{"formula": "indium gallium oxide (amorphous, 2 In per 1 Ga)", "case": "O atom (bonded to 1 In and 2 Ga; 2.68 Å from the defect) at interstitial H (charge -1; as H on metal; nearest metals Ga at 1.6 Å, In at 2.3 Å, In at 2.9 Å, In at 3.5 Å and In at 3.6 Å)", "xc": "DFT (r2SCAN)", "remark": "such values missed their lab check; a learned potential made the glass; usually not the lowest form at this charge; includes a lasting rearrangement of the glass", "oxygen-17 quadrupolar coupling C_Q [MHz]": 4.69, "quadrupolar asymmetry": 0.14}